Computed values

Formula  Space group  System  Functional  Remark  Result
Ir3RhAl4  I4/mmm  (100) surface, 6.3 Å film  HSE12  doubtful: it includes the strain energy of another functional's geometry  γ<sub>surf</sub> 2.34 J m-2
ordered In<sub>0.25</sub>Al<sub>0.75</sub>P<sub>0.75</sub>Sb<sub>0.25</sub> (11-20) surface  R3m, No. 160  film thickness 6.1 Å  PET-OMAD-S (machine-learned potential)  -  γ<sub>surf</sub> 0.77 J m-2
Cu<sub>2</sub>ZnSnS<sub>4</sub> (CZTS)  I-4, No. 82  Pt<sub>Zn</sub> center, 1 of 4 replaced  r2SCAN meta-GGA  -  substitutional energy 2.43 eV
ZrPt<sub>2</sub>Se<sub>4</sub>Te<sub>2</sub>  Cm, No. 8  free-standing 2D crystal, N = 2 layers  r2SCAN+D3(BJ)  doubtful  E<sub>vac</sub> − E<sub>F</sub> 4.99 eV
Ti2Ta2Ru3Cu  R3m  Ni substituting for Cu, 1 in 4  r2SCAN meta-GGA  -  lattice constant a 4.382 Å; lattice parameter c 21.62 Å; average bond length at the dopant site (8 nearest neighbors) 2.672 Å; relative change in mean atomic volume -0.198 %
SiS (silicon monosulfide)  Cmc2<sub>1</sub>, No. 36  -  r2SCAN+rVV10  -  cell volume per atom 22.1 Å³/atom
Ca2MgNi2  Immm  -  WC  without LO-TO splitting  highest phonon wavenumber at q = 0 (without LO–TO splitting) 262 cm^-1
ScTe<sub>4</sub> (101) surface  P4/mcc, No. 124  film thickness 9.7 Å  r2SCAN meta-GGA  -  average nearest-neighbor distance ⟨d<sub>NN</sub>⟩ 2.810 Å; film thickness measured between the outermost atomic centers 10.74 Å; minimum nearest-neighbour distance 2.731 Å
Al4AsP3  Pm-3m  -  DFT (PBEsol)  -  heat of formation -0.32 eV atom⁻¹
Ti<sub>2</sub>CuAl<sub>4</sub> (11-20) surface  R3m, No. 160  film thickness 7.0 Å  WC  -  E<sub>vac</sub> − E<sub>F</sub> 3.53 eV
Y<sub>2</sub>RuFe<sub>3</sub>  P6<sub>3</sub>/mmc, No. 194  -  PET-OMat-S (machine-learned potential)  -  heat of formation -0.12 eV atom⁻¹
CdZn<sub>5</sub>S<sub>2</sub>Se<sub>4</sub>  P1, No. 1  -  HSE06 hybrid DFT  -  theoretical largest energy gap near the Fermi level 2.477 eV; theoretical E<sub>LUMO</sub> − E<sub>HOMO</sub> 2.477 eV
Pd<sub>3</sub>In<sub>2</sub>S<sub>2</sub>  R-3m, No. 166  V<sub>S</sub><sup>0</sup> center, relative to the pure elements, supercell of 28 atoms  DFT (PBEsol)  -  energy of formation 1.93 eV
BaIrGe<sub>3</sub>  I4mm, No. 107  Pb<sub>Ge</sub> center (4-fold site), 1 of 15 replaced  optB88-vdW  -  density of electronic states g(E) within roughly 0.4 eV on either side of the Fermi level 0.430 states/eV per atom
CaMg<sub>3</sub>O<sub>12</sub>  C2, No. 5  -  HSE06 hybrid DFT  -  average distance from Ca to its 12 nearest neighbors 2.565 Å; average distance from Mg to its 12 nearest neighbors 2.468 Å
Sc<sub>6</sub>As<sub>2</sub>S  C2/m, No. 12  -  DFT (PBEsol)  -  cell volume per atom 19.7 Å³/atom